DFT results

Li2CdSrH6 [P4/mmm, tetragonal] | GGA-PBE | enthalpy of formation -0.1 eV per atom
LaZrGa2Pb2 [Amm2, orthorhombic] | PET-OMat-S (machine-learned potential) (remark: without LO-TO splitting) | ω_max(Γ) 183 cm⁻¹
Al8C3Ge3 [C2/m, monoclinic] | PET-OMat-S (machine-learned potential) | frequency of the lowest Γ-point optical mode (negative values denote imaginary frequencies) -232.9 cm⁻¹
baddeleyite-type TaNO, -1.2% uniaxial strain parallel to [001] | GGA-PBE | ΔE vs. the undeformed cell 2.006 meV atom⁻¹ | uniaxial normal stress (compression negative) -4.883 GPa